With BEEF-vdW, we obtain for monoclinic La2AgAs2S [C2/m, no. 12] (remark: doubtful) an effective mass of electrons of 0.62 mₑ.
Calculations on the (0001) surface of Ta5W2 [R-3m] (19.5 Å film) with r2SCAN+rVV10 yield a density of states N(E) averaged over approximately EF ± 0.2 eV of 1.020 states/eV per atom.
With AM05, we obtain for CsRbI2Cl12 [R-3m] a hole effective mass (harmonic mean over directions) of 0.963 mₑ, an isotropic shear modulus μ (Hill approximation) of 2.45 GPa, an E_Hill of 6.54 GPa, a C11 of 8.10 GPa, a C12 of 4.05 GPa and a C13 of 4.44 GPa.
With HSE03, we obtain for Ga_Pd in merenskyite (PdTe2) (substituted fraction x = 1/9) a density of states N(E) averaged over approximately EF ± 0.4 eV of 0.389 states/eV per atom.
With LDA, we obtain for a (110) slab of tetragonal TiTaMo2 [P4mm, no. 99] (thickness t = 11.1 Å) a density of states N(E) averaged over approximately EF ± 0.2 eV of 1.029 states/eV per atom.
Calculations on a sheet of ZnPSeS2 [C2/m] (1 layer) with HISS+SOC yield an EA of 3.3 eV.
Calculations on a (101) slab of tetragonal ordered Sn0.5Ge0.5Se2 [P-42c, no. 112] (thickness t = 5.0 Å) with HSE06 yield a nearest-neighbor distance averaged over all atoms of 2.406 angstrom, a height difference between the highest and lowest nuclei in the film of 3.023 angstrom and a min. internuclear distance of 2.375 angstrom.
With PBEsol, we obtain for rhombohedral Ag3Bi3ZrS8 [R-3m, no. 166] a lattice parameter a of 7.914 angstrom and a c of 18.43 angstrom.
With r2SCAN+D3(BJ)-ATM, we obtain for a neutral Cd vacancy in CaCdPH [P63mc] (32-atom cell) (remark: doubtful: the moment doesn't fit the electron count, so bands are partly filled on this k-mesh) a calculated widest DOS gap near the Fermi level EF of 1.395 eV and a calculated E_LUMO − E_HOMO of 0.000 eV.
With optB88-vdW, we obtain for neutral Zn_i in tetragonal Hg2Zn3S4Se [I-4m2, no. 119] (30 atoms/cell) a calculated widest DOS gap near the Fermi level EF of 0.338 eV and a calculated E_LUMO − E_HOMO of 0.338 eV.
With PBEsol, we obtain for neutral Ga_Ni in cubic MnRhNiGa [F-43m, no. 216] (pure-element reservoirs, 32-atom supercell) a formation energy E_f of 0.9 eV.
With r2SCAN, we obtain for neutral V_Te (site 1 of 2) in monoclinic Sc6Te3SeS2 [C2/m, no. 12] (36 atoms/cell) a mean radial displacement of the defect's first coordination shell (positive outward) of -0.011 angstrom and a largest host-atom relaxation distance of 0.052 angstrom.
Calculations on a (100) slab of tetragonal Pd7BiTe2 [I4/mmm, no. 139] (thickness t = 6.5 Å) with r2SCAN yield a surface energy of 0.7 J m-2.
Calculations on a neutral Pd-on-In antisite in SrPd2InSi [P4/nmm] (30-atom cell) with r2SCAN yield a mean radial displacement of the defect's first coordination shell (positive outward) of -0.017 angstrom and a largest host-atom relaxation distance of 0.185 angstrom.
With MVS, we obtain for P_Bi in trigonal NiBiTe [P3m1, no. 156] (substituted fraction x = 1/9) a density of states N(E) averaged over approximately EF ± 0.4 eV of 0.423 states/eV per atom.
Calculations on Si_Pt in fcc Pt (substituted fraction x = 1/27) with optB86b-vdW yield a density of states N(E) averaged over approximately EF ± 0.4 eV of 1.341 states/eV per atom.